* Zr2MoCu (110) surface (P4/mmm), 9.4 Å thin film: r²SCAN WF 4.21 eV
* VSn2 (100) surface (I4/mcm), 10.0 Å thin film: r²SCAN surface energy 1.59 J/m^2
* IrCo2 (100) surface (C2/m), 8.9 Å thin film: PBEsol net magnetic moment μ 1.23 μ_B/atom
* Na2Ti6O13 (C2/m): HSE06 calculated maximum bandgap in the neighbourhood of the Fermi energy 4.702 eV, calculated HOMO-LUMO energy gap ΔE_HL 4.702 eV [lab value: band gap = 3.5 eV (powder)]
* Pb8SeSTe6 (P-1): r²SCAN ΔH_f -0.54 eV per atom
* CsNa2F3 (Immm), (010) surface, 6.9 Å film: PBEsol IP 5.83 eV
* Na2LiScCl6 (R3), substitutional Sr on the Na site (Sr_Na) (site 2 of 2), 1 out of 6: PBEsol+SOC total spin magnetic moment of the cell 1 μ_B, maximum local spin moment 0.364 μ_B, magnitude of the largest atomic orbital magnetic moment 0.067 μ_B
* Y4BiTe3 (I4/mmm): r2SCAN+SOC (remark: doubtful: it includes the strain energy of another functional's geometry) ΔH_f -1.44 eV per atom